[DFT-HSE06] Na2Ti2O5 [C2/m]: theoretical bandgap energy = 4.82 eV
[DFT-r2SCAN] Ti2FeCo5 [P4/mmm]: compression modulus = 176 GPa
[DFT-r2SCAN] monoclinic Ru₂Ta₃O₁₀ [P2₁/c, No. 14]: mass per unit volume = 8.79 g cm⁻³, decomposition energy (negative if stable) = 65 meV per atom, cohesive energy = 6.72 eV/atom, DOS at the Fermi level = 0.13 per eV per atom
[DFT (LDA)] NiAlO2 [R-3m]: mass per unit volume = 5.29 g cm⁻³, decomposition energy (negative if stable) = 137 meV per atom, DOS at the Fermi level = 0.28 per eV per atom